Relaxed structures from a DFT study of the aqueous cleavage of the Si-O bond of Si(OH)3-OH by HF2⁻; 6 further explicit waters

They can include metastable forms and fragments. Learned potentials proposed many of the starting structures.

The reactants' complex (2 F, 17 H, 10 O and 1 Si atoms, charge -1, singlet), relaxed in B3LYP-D4 in a continuum of water:
30
pbc="F F F"
O -1.669 -0.282 -0.251
Si -1.222 1.281 -0.021
O -1.443 2.069 -1.429
O 0.364 1.396 0.393
O -2.162 2.012 1.099
F 1.085 0.424 2.639
F -1.425 -2.062 1.543
O 1.799 -1.812 -0.783
O 2.281 0.856 -1.437
O -1.252 1.246 3.547
O 0.942 -1.858 1.697
O -0.514 -1.614 -2.319
O 0.175 0.918 -3.299
H -1.606 -0.959 0.494
H -0.904 1.724 -2.19
H 0.674 1.037 1.279
H -1.929 1.789 2.039
H 1.064 -0.921 2.109
H 2.136 -0.911 -0.995
H 0.998 -1.892 -1.352
H 1.655 1.156 -0.731
H 3.08 1.396 -1.34
H -1.744 0.482 3.884
H -0.358 0.891 3.299
H 1.294 -1.824 0.746
H -0.142 -1.994 1.634
H -1.047 -1.195 -1.598
H -1.065 -2.319 -2.69
H -0.091 -0.017 -3.157
H 1.024 0.985 -2.808

The products' complex (2 F, 17 H, 10 O and 1 Si atoms, charge -1, singlet), relaxed in B3LYP-D4 in a continuum of water:
30
pbc="F F F"
O -1.813 0.847 -0.916
Si -2.321 -0.593 -1.472
O -2.325 -1.74 -0.323
O -1.591 -1.027 -2.852
O 0.664 1.55 -1.301
F 1.779 -0.724 -0.537
F -3.876 -0.409 -1.851
O 0.072 -2.196 0.744
O -1.446 1.636 1.773
O 1.04 2.811 1.162
O 2.276 0.489 1.819
O -0.102 -0.505 2.961
O 0.961 -1.751 -2.794
H -0.866 1.144 -1.122
H -1.446 -1.962 0.097
H -0.626 -1.299 -2.846
H 0.825 2.149 -0.538
H -0.103 -1.199 2.265
H 0.759 -1.673 0.238
H 0.384 -3.113 0.758
H -1.692 1.324 0.876
H -0.641 2.177 1.618
H 1.6 2.048 1.468
H 1.506 3.619 1.425
H 1.52 0.135 2.343
H 2.18 0.037 0.947
H -0.647 0.223 2.577
H 1.343 -1.363 -1.96
H 1.124 0.709 -1.043
H 1.461 -1.345 -3.518

An intermediate (2 F, 17 H, 10 O and 1 Si atoms, charge -1, singlet), relaxed in B3LYP-D4 in a continuum of water:
30
pbc="F F F"
O 2.067 -2.526 0.345
Si 1.678 -0.966 0.828
O 1.558 0.255 -0.351
O 1.462 -0.531 2.446
O -0.025 -1.328 0.717
F 3.391 -0.599 0.986
F -2.44 1.681 -0.254
O 0.223 -0.285 -2.738
O -0.84 -2.533 -1.644
O -1.9 0.097 1.505
O 0.051 2.569 0.273
O -2.053 1.276 -2.792
O -0.252 1.617 2.888
H 3.02 -2.675 0.272
H 2.417 0.651 -0.562
H 2.294 -0.278 2.871
H -0.297 -1.815 -0.094
H -2.175 0.747 0.72
H 0.692 -0.037 -1.909
H -0.573 0.3 -2.772
H -0.452 -1.776 -2.158
H -0.296 -3.301 -1.873
H -1.111 -0.525 1.143
H -1.42 0.692 2.163
H -0.874 2.33 0.029
H 0.573 1.775 0.022
H -2.794 0.755 -3.134
H -2.254 1.415 -1.826
H -0.084 2.124 2.057
H 0.411 0.889 2.842

An intermediate (2 F, 17 H, 10 O and 1 Si atoms, charge -1, singlet), relaxed in B3LYP-D4 in a continuum of water:
30
pbc="F F F"
O -1.872 -0.502 0.098
Si -1.704 0.034 -1.495
O -1.918 1.659 -1.809
O -1.162 -1.036 -2.626
O 0.059 0.526 -1.081
F 1.922 -1.045 -0.451
F -3.329 -0.335 -1.855
O 0.127 -2.209 1.154
O -1.324 1.339 2.163
O 0.73 2.454 0.608
O 2.533 0.67 1.529
O 0.595 -0.414 3.252
O 1.509 -1.674 -2.965
H -2.751 -0.87 0.278
H -2.827 1.887 -2.049
H -0.196 -1.19 -2.75
H 0.219 1.335 -0.515
H 0.448 -1.146 2.607
H 0.864 -1.896 0.578
H -0.639 -1.695 0.819
H -1.581 0.696 1.467
H -0.682 1.919 1.704
H 1.497 1.929 0.968
H 1.086 3.302 0.303
H 1.947 0.311 2.236
H 2.418 0.025 0.79
H -0.1 0.238 3.001
H 1.788 -1.536 -2.023
H 0.775 -0.146 -0.824
H 1.569 -2.63 -3.112

An intermediate (2 F, 17 H, 10 O and 1 Si atoms, charge -1, singlet), relaxed in B3LYP-D4 in a continuum of water:
30
pbc="F F F"
O 2.268 1.824 -2.052
Si 0.971 2.028 -1.028
O 1.095 0.242 -0.524
O 1.199 2.396 0.586
O -0.568 1.7 -1.61
F 0.861 3.67 -1.468
F 0.432 -0.743 1.681
O -2.583 0.208 -0.43
O -1.848 0.42 2.241
O -1.829 -2.353 -1.087
O 0.412 -1.517 -2.318
O 2.356 0.866 2.643
O -0.572 -3.127 1.266
H 2.69 0.953 -2.021
H 0.789 -0.111 0.383
H 1.192 3.346 0.771
H -0.994 2.467 -2.021
H 0.856 -0.449 -1.224
H -1.862 0.729 -0.85
H -2.406 0.288 0.537
H -2.34 -0.155 2.846
H -0.976 -0.035 2.1
H -0.132 -2.255 1.448
H -2.158 -1.451 -0.84
H 1.034 -2.258 -2.379
H -0.422 -1.901 -1.924
H 1.706 0.151 2.459
H 2.106 1.519 1.957
H 0.153 -3.752 1.114
H -1.429 -2.702 -0.255
